Calculated properties

Compound & Space group & Theory & Formation energy [eV/atom] & measured \\
\hline
FeSiO$_{3}$ (iron(II) metasilicate) & Pbca, orthorhombic & revPBE & -1.89 & formation enthalpy -285 kcal/mol (orthoferrosilite) \\